Calculated properties

isolated N adatom on an unsupported 1T-ZrS2 monolayer by r2SCAN+rVV10 with spin–orbit coupling (remark: the same atoms are lower as another defect; such values missed their lab check) -> charge-state transition level (+1/0) referenced to the VBM 0.40 eV, charge-state transition level (+1/0) under the CBM 1.09 eV, Fermi-level position of the +1/0 charge-state transition, with the vacuum level as zero -6.35 eV, charge-state transition level (0/-1) referenced to the VBM 1.17 eV, charge-state transition level (0/-1) under the CBM 0.33 eV, Fermi-level position of the 0/-1 charge-state transition, with the vacuum level as zero -5.59 eV
wurtzite BeO, bromine on the oxygen site (Br(O)) by G0W0 from r2SCAN + r2SCAN relaxation energies (remark: a charge may not be stable; the host's gap may be too narrow; the carriers probably lie mostly on the host's atoms; not converged with the cell's size; not checked against measurements) -> charge-state transition level (0/-1) referenced to the VBM 9.23 eV
Ge4SeS3 (P-1), interstitial Pd, an ordered alloy by r2SCAN+rVV10 with HSE06 band edges (remark: a lower state may be missing; less sure for a partly filled d or f shell; a charge may not be stable) -> charge-state transition level (+2/+1) referenced to the VBM 0.25 eV, charge-state transition level (+2/+1) under the CBM 1.36 eV, charge-state transition level (+1/0) referenced to the VBM 0.30 eV, charge-state transition level (+1/0) under the CBM 1.32 eV
sapphire (Al2O3), iron at an interstitial site (Fe(i)), total spin moment of 2 μB in the +2 charge state and 3 μB in the +1 charge state, with a metastable structure in the +2 charge state by DD-r2SCAN (remark: a lower electronic state was found) -> charge-state transition level (+2/+1) referenced to the VBM 5.14 eV, charge-state transition level (+2/+1) under the CBM 5.01 eV
orthorhombic MgZnO2 (No. 26), tantalum on the magnesium site (Ta(Mg)), alloy with an ordered atomic arrangement by DD-RSH-CAM (remark: spin-orbit coupling matters here, and is left out; less sure for a partly filled d or f shell; the host's gap may be too wide) -> charge-state transition level (+3/+2) referenced to the VBM 4.33 eV, charge-state transition level (+3/+2) under the CBM 1.41 eV
rhombohedral LaAlO3 (R-3c), W on Al's site by DD-RSH-CAM (remark: spin-orbit coupling matters here, and is left out; less sure for a partly filled d or f shell; r2SCAN misplaces the host's 4f levels; a charge may not be stable; the host's gap may be too wide) -> charge-state transition level (0/-1) referenced to the VBM 6.33 eV, charge-state transition level (0/-1) under the CBM 0.09 eV, charge-state transition level (-1/-2) referenced to the VBM 6.39 eV, charge-state transition level (-1/-2) under the CBM 0.02 eV
diamond cubic Si, arsenic-zinc pair (As(Si)–Zn(Si)), total spin moment of 1 μB in the 0 charge state and 0 μB in the -1 charge state by DD-r2SCAN -> charge-state transition level (0/-1) referenced to the VBM 0.32 eV, charge-state transition level (0/-1) under the CBM 0.83 eV
4H-SiC, magnesium-nitrogen pair (Mg(Si)–N(C)), lowest-energy configuration for each charge state by DFT (r2SCAN) (remark: not checked against measurements) -> charge-state transition level (0/-1) referenced to the VBM 0.51 eV, dε(0/-1)/dP, referenced to the VBM 1 meV/GPa, d[E_C − ε(0/-1)]/dP 1 meV/GPa
alpha-Ge, rhodium substitutional (Rh(Ge)), lowest-energy configuration for each charge state by DFT (r2SCAN) -> charge-state transition level (+1/0) referenced to the VBM 0.24 eV, dε(+1/0)/dP, referenced to the VBM -2 meV/GPa, d[E_C − ε(+1/0)]/dP 48 meV/GPa
monoclinic Al7BN8 (No. 8), cerium on the boron site (Ce(B)), alloy with an ordered atomic arrangement by G0W0 from r2SCAN + r2SCAN relaxation energies (remark: less sure for a partly filled d or f shell; the host's gap may be too narrow; a doubtful quasiparticle; not converged with the cell's size; not checked against measurements) -> charge-state transition level (+1/0) referenced to the VBM 2.54 eV
single F-for-S substitution in a freestanding 2H-MoS2 monolayer strained in plane to ε_xx = ε_yy = +2% by dielectric-dependent range-separated hybrid r2SCAN (remark: a charge is only barely stable; such values missed their lab check) -> charge-state transition level (0/-1) referenced to the VBM 2.19 eV, charge-state transition level (0/-1) under the CBM 0.05 eV, Fermi-level position of the 0/-1 charge-state transition, with the vacuum level as zero -4.32 eV
excess Rh atom in non-crystalline Al3O3N, averaged over cells with only the lowest-energy site of each counted by DD-PBE0 on r2SCAN geometries (remark: not checked against measurements; a learned potential made the glass; an electronic state is unsure) -> charge-state transition level (+3/+2) referenced to the VBM 1.49 eV
nickel substituting for tungsten next to one hydrogen adatom in free-standing monolayer 2H-WS2 by hybrid DFT (HSE06) (remark: such values missed their lab check) -> charge-state transition level (-1/-2) referenced to the VBM 2.56 eV, charge-state transition level (-1/-2) under the CBM -0.20 eV, Fermi-level position of the -1/-2 charge-state transition, with the vacuum level as zero -3.55 eV
bixbyite In2O3 (No. 206), osmium on the indium site (Os(In)), at the In site with 6 O neighbors (average distance 2.18 Å), spin moment 3 μB in the +2 charge state and 2 μB in the +1 charge state by DD-r2SCAN -> charge-state transition level (+2/+1) referenced to the VBM 2.59 eV, charge-state transition level (+2/+1) under the CBM 0.93 eV
zinc-blende AlP, potassium at an interstitial site (K(i)) by DD-RSH-CAM + a hydrogenic model with r2SCAN's band mass (remark: a lower state may be missing; this method missed its lab check) -> charge-state transition level (+1/0) referenced to the VBM 2.44 eV, charge-state transition level (+1/0) under the CBM 0.05 eV
CuAu-I ordered InGaAs2, sulfur-vacancy pair (S(As)–V(Ga)), ordered alloy, ground-state structure in each charge state by hybrid DFT (HSE06) (remark: not checked against measurements) -> charge-state transition level (-1/-2) referenced to the VBM 0.36 eV, dε(-1/-2)/dP, referenced to the VBM -14 meV/GPa, d[E_C − ε(-1/-2)]/dP 118 meV/GPa
Aurivillius-phase SrBi2Ta2O9 (Cmc21), interstitial N by r2SCAN with HSE06 band edges (remark: a lower state may be missing; the host's gap is unsure) -> charge-state transition level (+3/0) referenced to the VBM 2.04 eV, charge-state transition level (+3/0) under the CBM 1.73 eV, charge-state transition level (0/-1) referenced to the VBM 2.23 eV, charge-state transition level (0/-1) under the CBM 1.54 eV, charge-state transition level (-1/-3) referenced to the VBM 3.23 eV, charge-state transition level (-1/-3) under the CBM 0.54 eV
Ga7AlAs8 (F-43m), interstitial Mo, an ordered alloy by r2SCAN with HSE06 band edges (remark: a lower state may be missing; spin-orbit coupling matters here, and is left out; less sure for a partly filled d or f shell) -> charge-state transition level (+2/+1) referenced to the VBM 0.33 eV, charge-state transition level (+2/+1) under the CBM 1.15 eV, charge-state transition level (+1/0) referenced to the VBM 0.78 eV, charge-state transition level (+1/0) under the CBM 0.71 eV
a vacancy of Sn in free-standing monolayer 1T-SnSe2 by dielectric-dependent range-separated hybrid r2SCAN (remark: the same atoms are lower as another defect; such values missed their lab check) -> charge-state transition level (+2/0) referenced to the VBM 0.92 eV, charge-state transition level (+2/0) under the CBM 1.44 eV, Fermi-level position of the +2/0 charge-state transition, with the vacuum level as zero -6.12 eV
ZrO2 (Pca21), Re on Zr's site by r2SCAN with HSE06 band edges (remark: spin-orbit coupling matters here, and is left out; less sure for a partly filled d or f shell; an unsure finite-size correction; the host's gap may be too narrow) -> charge-state transition level (-3/-5) referenced to the VBM 4.76 eV, charge-state transition level (-3/-5) under the CBM 0.74 eV
InAl3P4 (P-43m), interstitial Ru, an ordered alloy by G0W0 from r2SCAN + r2SCAN relaxation energies (remark: a lower state may be missing; less sure for a partly filled d or f shell; a charge may not be stable; the host's gap may be too narrow; not converged with the cell's size; not checked against measurements) -> charge-state transition level (-1/-2) referenced to the VBM 2.29 eV
excess Co atom in non-crystalline Ta2O5, averaged over cells with only the lowest-energy site of each counted by r2SCAN+rVV10 on r2SCAN geometries (remark: not checked against measurements; a learned potential made the glass; charge or spin leaves the guest in some cells; an electronic state is unsure) -> charge-state transition level (+1/0) referenced to the VBM 3.51 eV
2H-AlN, hafnium-vacancy pair (Hf(Al)–V(N)), lowest-energy configuration for each charge state by hybrid DFT (HSE06) (remark: not checked against measurements) -> charge-state transition level (0/-1) referenced to the VBM 4.28 eV, dε(0/-1)/dP, referenced to the VBM 8 meV/GPa, d[E_C − ε(0/-1)]/dP 36 meV/GPa
monoclinic Ga2O3, zirconium-vacancy pair (Zr(Ga)–V(Ga)), 4-fold O-coordinated Ga site (mean distance 1.84 Å) and 4-fold O-coordinated Ga site (mean distance 1.84 Å), total magnetic moment 2 μB for q = 0 and 1 μB for q = -1 by DD-r2SCAN (remark: it has rearranged away from the named sites; one charge is never the lowest (negative U)) -> charge-state transition level (0/-1) referenced to the VBM 2.74 eV, charge-state transition level (0/-1) under the CBM 2.80 eV
Mg3CdTe4 (P-43m), O on Te's site, an ordered alloy by DD-RSH-CAM (remark: spin-orbit coupling matters here, and is left out; a charge may not be stable) -> charge-state transition level (+1/0) referenced to the VBM 0.11 eV, charge-state transition level (+1/0) under the CBM 3.24 eV, charge-state transition level (0/-1) referenced to the VBM 2.94 eV, charge-state transition level (0/-1) under the CBM 0.42 eV, charge-state transition level (-1/-2) referenced to the VBM 2.99 eV, charge-state transition level (-1/-2) under the CBM 0.37 eV
Cu2O (Pn-3m), C on Cu's site by r2SCAN with HSE06 band edges (remark: spin-orbit coupling matters here, and is left out) -> charge-state transition level (+1/-1) referenced to the VBM 0.58 eV, charge-state transition level (+1/-1) under the CBM 1.45 eV
B4 ZnO, vanadium on the zinc site, total spin moment of 1 μB in the +2 charge state and 2 μB in the +1 charge state by HISS (remark: this method missed its lab check) -> charge-state transition level (+2/+1) referenced to the VBM 1.49 eV, charge-state transition level (+2/+1) under the CBM 1.97 eV
cubic CaF2 (No. 225), lithium on the calcium site (Li(Ca)) by hybrid DFT (HSE06) (remark: the carriers may be the host's own; a charge may not be stable; the host's gap may be too narrow; not checked against measurements) -> charge-state transition level (+1/0) referenced to the VBM 0.91 eV
Ga3AlP4 (P-43m), I on P's site, an ordered alloy by hybrid DFT (HSE06) (remark: may be too deep; a charge may not be stable; a less sure level) -> charge-state transition level (+2/+1) referenced to the VBM 1.75 eV, charge-state transition level (+2/+1) under the CBM 0.54 eV, charge-state transition level (+1/0) referenced to the VBM 1.83 eV, charge-state transition level (+1/0) under the CBM 0.46 eV
hexagonal GaN, beryllium-calcium pair (Be(Ga)–Ca(Ga)), total spin moment of 1 μB in the -1 charge state and 0 μB in the -2 charge state by DD-r2SCAN (remark: the pair isn't bound at some charges) -> charge-state transition level (-1/-2) referenced to the VBM 1.70 eV, charge-state transition level (-1/-2) under the CBM 1.99 eV
rhombohedral Pb2ZrTiO6 (No. 160), platinum at an interstitial site (Pt(i)) by DD-RSH-CAM (remark: a lower state may be missing; spin-orbit coupling matters here, and is left out; less sure for a partly filled d or f shell; a charge may not be stable; an unsure finite-size correction; this method missed its lab check) -> charge-state transition level (+5/+4) referenced to the VBM 0.21 eV, charge-state transition level (+5/+4) under the CBM 4.21 eV
zinc-blende GaP (No. 216), selenium on the phosphorus site (Se(P)) by DD-RSH-CAM (remark: a less sure level; may be too deep; this method missed its lab check) -> charge-state transition level (+1/0) referenced to the VBM 2.20 eV, charge-state transition level (+1/0) under the CBM 0.12 eV [experiment: GaP (F-43m): defect level below the conduction band 102.6 meV, or 0.1026 eV (for Se, donor); GaP (zincblende, F-43m): defect level below the conduction band 0.102 eV (for Se, donor, P site)]